Crystal, Symmetry, Case, Functional, Remark, Result, lab value
hexagonal close-packed Mg, -, -2% (0001) biaxial strain, PBEsol, without LO-TO splitting, top optical phonon 258 cm⁻¹, "unstrained Mg (hcp, P63/mmc): highest zone-centre phonon = 7.23 THz (290 K, Γ3+ mode, from force-constant fit to measured phonon data)"
Bi2Pd, I4/mmm, -, r2SCAN+rVV10, -, density of states within about 0.2 eV of the Fermi level 0.396 states/eV per atom; mean Fermi velocity 8.848 10⁵ m/s, -
Ba₂CoReO₆, Fm3̄m, -, SevenNet-0 (machine-learned potential), -, bulk modulus 101 GPa, -
MgSnSTe, P4/mmm, at p = 0.5 GPa, PBEsol, -, density of states within about 0.2 eV of the Fermi level 0.096 states/eV per atom, -
ZrBr₄, P2/c, +1.5% (001) biaxial strain, LDA, -, computed band gap 2.5 eV, -
ordered Zr₀.₇₅Ti₀.₂₅Si, Pm, -2% [010] uniaxial strain, r²SCAN, -, computed band gap 0.0 eV, -
GeSe, -, "2D sheet, -2% equibiaxial in-plane strain", PET-OMat-S (machine-learned potential), doubtful: it relaxed to a cell whose proportions differ from the given one's by over 8%, lowest optical phonon at the zone centre (negative if imaginary) 70.33 cm⁻¹, -
ZrMoSe₃Te, P3m1, -, LDA, -, computed band gap 0.0 eV, -